Crystal  Symmetry  System  Theory  N(E) within ~0.4 eV of EF [states/eV per atom]
rhombohedral Ir3RhSr2  R-3m, #166  neutral iridium vacancy defect (Vac_Ir), 24-atom cell  PBEsol  1.018